{"formula": "tetragonal LaScAl2O6", "sg": "P4/mmm", "xc": "DFT-HSE06", "calculated energy gap [eV]": 3.44}
{"formula": "(100)-oriented tetragonal BeZnGe2As4 surface", "sg": "I-42m", "case": "13.8 Å thick", "xc": "WC", "calculated energy gap [eV]": 0.00}